Simulation summary

## Hf₂Mn₃Ni [No. 166]
r²SCAN results
saturation magnetization: 0.97 T
spin polarization at the Fermi level: -8 %

## Fe5Si [Cmmm]
r²SCAN results
saturation magnetization: 2.11 T
spin polarization at the Fermi level: -35 %

## Y₃CoGa₃Sn₂ [No. 189]
r²SCAN results
saturation magnetization: 0.038 T
spin polarization at the Fermi level: 46 %

## Fe₅Rh₆Cu [No. 65]
r²SCAN results
saturation magnetization: 1.67 T
spin polarization at the Fermi level: -7 %